DFT results

When MgO6P2 (C2/c, monoclinic) (temperature: 300) is calculated with Boltzmann equation in PET-MAD, on a structure that the potential relaxed and DFT didn't, the phonon MFP at 50% of cumulative κ_L at 300 K from the Boltzmann transport equation with an MLIP is 16.0 nm, the a-axis lattice thermal conductivity at 300 K (BTE, machine-learned potential) is 4.65 W m-1 K-1 and the κ_L along b at 300 K (BTE, MLIP) is 5.11 W m-1 K-1.